## MoWNb2 (#10), -2.4% biaxial strain in the (100) plane
DFT-LDA results
electronic density of states near the Fermi level (within about 0.2 eV): 0.577 states/eV per atom
average band velocity magnitude at EF: 6.802 10⁵ m/s
ΔE vs. the undeformed cell: 16.48 meV atom⁻¹
average in-plane stress (tensile positive): -7.005 GPa